Computed values

| formula | system | functional | remark | C_Q (e²qQ/h) of ¹⁷O [MHz] | electric field gradient asymmetry parameter |
|---|---|---|---|---|---|
| amorphous InGaZnO4 of low density (5.53 g/cm³) | O atom (bonded to 1 In, 1 Ga and 1 Zn; 2.87 Å from the defect) at interstitial H (charge -1; as H on metal; nearest metals Ga at 1.6 Å, In at 2.5 Å, In at 2.5 Å, Zn at 2.6 Å and Ga at 2.6 Å) | DFT (r2SCAN) | such values missed their lab check; a learned potential made the glass; usually not the lowest form at this charge | 4.61 | 0.86 |